Task: estimate the HSE06 on r2SCAN geometries result for 4H-SiC (P63mc) with Mn on 2.78% of the Si sites (1.3×10²¹ cm⁻³) (periodic array of neutral dopants, site beside 4 C (quasi-cubic), at the undoped r2SCAN lattice, site symmetry 3m, no spin-orbit coupling) (remark: not checked against measurements; another form is close in energy, and other methods may prefer it).
Answer: change in energy on doping of the lowest minority-spin level arising from the splitting of the conduction band edge -0.125 eV, spectral weight w of the lowest-lying sublevel of the minority-spin conduction-band edge 61 %, shift due to doping of the second-lowest minority-spin level arising from the splitting of the conduction band minimum (CBM) 0.109 eV and spectral weight of the second-lowest CBM-derived level (minority spin) 30 %

Q: What does HSE06 on r2SCAN geometries give for F-43m AlAs with [Ge_As] = 1.4×10²¹ cm⁻³ (6.25% of As sites) (periodic array of neutral dopants, at the undoped r2SCAN lattice, no spin-orbit coupling) (remark: not checked against measurements)?
A: The ΔEC on doping, lowest sublevel of the split edge is 0.046 eV, the lowest-sublevel spectral weight of the split conduction band minimum (CBM) is 66 %, the ΔE of the second-lowest split CBM level (doped minus undoped) is 0.096 eV and the spectral weight carried by the second-lowest level arising from the conduction-band-edge splitting is 33 %.

Task: estimate the LAK on r2SCAN geometries result for AlAs (F-43m) with Se on 1.56% of the As sites (3.4×10²⁰ cm⁻³) (periodic array of neutral dopants, at the undoped r2SCAN lattice, no spin-orbit coupling) (remark: not checked against measurements).
Answer: ΔEC on doping, lowest sublevel of the split edge -0.081 eV, lowest-sublevel spectral weight of the split conduction band minimum (CBM) 32 %, ΔE of the second-lowest split CBM level (doped minus undoped) -0.001 eV and spectral weight carried by the second-lowest level arising from the conduction-band-edge splitting 67 %

Task: estimate the TASK on r2SCAN geometries result for bulk CdTe (F-43m) in which 3.12% of the cadmium sites are occupied by indium (impurity density 4.5×10²⁰ cm⁻³) (periodic array of neutral dopants, at the undoped r2SCAN+rVV10 lattice, no spin-orbit coupling) (remark: not checked against measurements; its carriers are neither clearly free nor bound; the conduction band edge is ill-defined).
Answer: shift ΔE of the lowest CBM-derived majority-spin level upon doping -0.459 eV, spectral weight (lowest level of the split CB edge, majority spin) 44 %, change in energy on doping of the second-lowest component of the split majority-spin conduction band edge 0.221 eV and w2 of the split conduction band minimum (majority spin) 53 %

Task: estimate the LAK on r2SCAN+rVV10 geometries result for chlorine-doped 2H-MoSe2 (P63/mmc) at a doping concentration of 2.0×10²¹ cm⁻³ (6.25% of Se sites) (bulk layered crystal, periodic array of neutral dopants, at the undoped r2SCAN+rVV10 lattice, site symmetry 3m, no spin-orbit coupling) (remark: not checked against measurements; another form is close in energy, and other methods may prefer it; its carriers are neither clearly free nor bound; the conduction band edge is ill-defined).
Answer: shift ΔE of the lowest CBM-derived majority-spin level upon doping -0.622 eV, spectral weight (lowest level of the split CB edge, majority spin) 14 %, change in energy on doping of the second-lowest component of the split majority-spin conduction band edge -0.167 eV, w2 of the split conduction band minimum (majority spin) 55 %, ΔE on doping of the third-lowest level into which the CB edge splits, majority spin 0.134 eV and majority-spin weight of the third-lowest level split from the CBM 16 %

Task: estimate the HSE06 on r2SCAN geometries result for diamond (Fd-3m) with Si on 1.56% of the C sites (2.8×10²¹ cm⁻³) (periodic array of neutral dopants, at the undoped r2SCAN lattice, no spin-orbit coupling) (remark: not checked against measurements).
Answer: ΔEC on doping, lowest sublevel of the split edge -0.141 eV, lowest-sublevel spectral weight of the split conduction band minimum (CBM) 46 %, ΔE of the second-lowest split CBM level (doped minus undoped) 0.017 eV and spectral weight carried by the second-lowest level arising from the conduction-band-edge splitting 51 %

Q: What does TASK on r2SCAN geometries give for cubic BN (F-43m) with Ge on 6.25% of the N sites (5.3×10²¹ cm⁻³) (periodic array of neutral dopants, at the undoped r2SCAN lattice, site symmetry -43m, no spin-orbit coupling) (remark: not checked against measurements; another form is close in energy, and other methods may prefer it; its carriers are neither clearly free nor bound)?
A: The change in energy on doping of the lowest minority-spin level arising from the splitting of the conduction band edge is -0.148 eV, the spectral weight w of the lowest-lying sublevel of the minority-spin conduction-band edge is 29 %, the shift due to doping of the second-lowest minority-spin level arising from the splitting of the conduction band minimum (CBM) is 0.240 eV and the spectral weight of the second-lowest CBM-derived level (minority spin) is 64 %.

Task: estimate the LAK on r2SCAN geometries result for c-Ge (Fd-3m) at a substitutional Mg doping level of 3.4×10²⁰ cm⁻³ (atomic fraction 0.781%) (periodic array of neutral dopants, at the undoped r2SCAN lattice, no spin-orbit coupling, conduction band edge taken at L) (remark: not checked against measurements).
Answer: ΔEC on doping, lowest sublevel of the split edge 0.025 eV, lowest-sublevel spectral weight of the split conduction band minimum (CBM) 84 %, ΔE of the second-lowest split CBM level (doped minus undoped) 0.128 eV and spectral weight carried by the second-lowest level arising from the conduction-band-edge splitting 12 %

Q: What does LAK on r2SCAN geometries give for bulk InSb (F-43m) in which 1.56% of the indium sites are occupied by carbon (impurity density 2.3×10²⁰ cm⁻³) (periodic array of neutral dopants, at the undoped r2SCAN+rVV10 lattice, no spin-orbit coupling) (remark: not checked against measurements; the conduction band edge is ill-defined)?
A: The ΔEC on doping, lowest sublevel of the split edge is -0.524 eV, the lowest-sublevel spectral weight of the split conduction band minimum (CBM) is 38 %, the ΔE of the second-lowest split CBM level (doped minus undoped) is 0.228 eV and the spectral weight carried by the second-lowest level arising from the conduction-band-edge splitting is 58 %.

Q: What does LAK on r2SCAN geometries give for In_Zn-doped cubic ZnS (F-43m) at 1.56% Zn-site occupancy (4.0×10^20 cm^-3) (periodic array of neutral dopants, at the undoped r2SCAN lattice, no spin-orbit coupling) (remark: not checked against measurements; the conduction band edge is ill-defined)?
A: The shift ΔE of the lowest CBM-derived majority-spin level upon doping is -0.626 eV, the spectral weight (lowest level of the split CB edge, majority spin) is 24 %, the change in energy on doping of the second-lowest component of the split majority-spin conduction band edge is 0.121 eV and the w2 of the split conduction band minimum (majority spin) is 75 %.

Task: estimate the LAK on r2SCAN geometries result for F-43m AlAs with [S_As] = 1.4×10²¹ cm⁻³ (6.25% of As sites) (periodic array of neutral dopants, at the undoped r2SCAN lattice, no spin-orbit coupling) (remark: not checked against measurements).
Answer: ΔEC on doping, lowest sublevel of the split edge -0.167 eV, lowest-sublevel spectral weight of the split conduction band minimum (CBM) 31 %, ΔE of the second-lowest split CBM level (doped minus undoped) -0.013 eV and spectral weight carried by the second-lowest level arising from the conduction-band-edge splitting 66 %

Task: estimate the TASK on r2SCAN geometries result for F-43m AlSb with [O_Sb] = 1.1×10²¹ cm⁻³ (6.25% of Sb sites) (periodic array of neutral dopants, at the undoped r2SCAN+rVV10 lattice, site symmetry 3m, no spin-orbit coupling) (remark: not checked against measurements).
Answer: change in energy on doping of the lowest minority-spin level arising from the splitting of the conduction band edge -0.714 eV, spectral weight w of the lowest-lying sublevel of the minority-spin conduction-band edge 7 %, shift due to doping of the second-lowest minority-spin level arising from the splitting of the conduction band minimum (CBM) 0.046 eV, spectral weight of the second-lowest CBM-derived level (minority spin) 68 %, energy shift with doping of the third-lowest level split from the conduction band edge (minority spin) 0.387 eV and SW of the third-lowest conduction-band-edge sublevel, minority spin 13 %